Compound	Space group	System	Functional	Computed bandgap [eV]
ordered W₀.₅Mo₀.₅N	P3m1	-1.5% biaxial (101̄0) strain at constant perpendicular cell length	DFT-PBEsol	0.00
BaSrTiO₄	I4mm	-	LDA+U	2.19
AgAlSeTe	Cc	-3.6% biaxial strain in the (001) plane	revPBE+D3(BJ)	1.17
Y2HfTiO7	Cm	-	PW91	4.28